r2SCAN predicts that an O atom (bonded to 2 In and 1 Ga; 2.68 Å from the defect) at interstitial H (charge -1; as a hydroxyl; nearest metals Ga at 2.4 Å, Zn at 2.6 Å, Ga at 2.6 Å, In at 2.7 Å and In at 2.9 Å) in a-InGaZnO4 cooled at a rate of 3 × 10¹² K/s (remark: not checked against measurements; a learned potential made the glass; metals trap two of the electrons, and in HSE06 such forms are almost never as stable as charge +1; includes a lasting rearrangement of the glass; without the cell's charged background, about 0.2 eV higher per unit of positive charge; with the core hole its sign may differ) has a ΔEB(O 1s, initial state) with respect to the pristine-film O average of 0.09 eV and an initial-state ΔBE(O 1s) vs. the same atom without the defect of -0.10 eV.